Computed values

[r²SCAN+rVV10 with HSE06 band edges] ScSiTe3 [P-31m, trigonal], antimony dopant on a tellurium site: emission linewidth at 300 K for hole capture by the -1 charge state = 0.21 eV
[r²SCAN with HSE06 band edges] Li3Zn2SbO6 [C2/m], Co on Zn's site: PL band width W(300 K) for electron capture by the +2 state = 0.61 eV
[HSE06] α-Ga4GeO8, magnesium dopant on a gallium site, site multiplicity 4, Wyckoff letter i, coordinates 0.24, 0, 0.64 (remark: further charges may be stable): PL band width W(300 K) for electron capture by the 0 state = 0.74 eV
[r²SCAN with HSE06 band edges] Ta3NaO8 [Ibam, orthorhombic], manganese dopant on a tantalum site, 8j site at (0.24, 0.26, 0): emission linewidth at 300 K for hole capture by the -2 charge state = 0.63 eV
[r²SCAN with HSE06 band edges] indium tellurate (In2TeO6) [P321, trigonal], antimony dopant on a tellurium site, Wyckoff site 1a, x = 0, y = 0, z = 0 (remark: further charges may be stable): PL band width W(300 K) for electron capture by the 0 state = 0.61 eV
[HSE06] 4H-SiC [P63mc], V on C's site, site 2a at 0 0 0.19: emission linewidth at 300 K for hole capture by the 0 charge state = 0.39 eV
[r²SCAN with HSE06 band edges] polar orthorhombic zirconia, phosphorus dopant on a zirconium site (remark: further charges may be stable): emission linewidth at 300 K for hole capture by the -1 charge state = 0.75 eV
[r²SCAN with HSE06 band edges] orthorhombic copper zinc germanium sulfide, nitrogen dopant on a sulfur site, Wyckoff site 2a, x = 0, y = 0.68, z = 0.36 (remark: further charges may be stable): PL band width W(300 K) for electron capture by the 0 state = 0.23 eV
[r²SCAN+rVV10 with HSE06 band edges] zinc-blende CdTe [F-43m], Ni on Cd's site (remark: further charges may be stable): emission linewidth at 300 K for hole capture by the -1 charge state = 0.21 eV
[r²SCAN with HSE06 band edges] ordered Cd0.5Zn0.5S [Pna21, orthorhombic], zinc vacancy: PL band width W(300 K) for electron capture by the -1 state = 0.36 eV
[r²SCAN with HSE06 band edges] Ba3BO3As [P63/mmc, hexagonal], iron dopant on a barium site, site multiplicity 2, Wyckoff letter b, coordinates 0, 0, 0.25: emission linewidth at 300 K for hole capture by the -1 charge state = 0.54 eV
[r²SCAN with HSE06 band edges] GaAuS2 [Cc, monoclinic], sulfur vacancy, Wyckoff site 4a, x = 0.26, y = 0.17, z = 0.77 (remark: further charges may be stable): emission linewidth at 300 K for hole capture by the -1 charge state = 0.34 eV